Compound, Method, Calculated band gap [eV]
CuAu-ordered InAlAs₂, DFT-HSE06, 1.46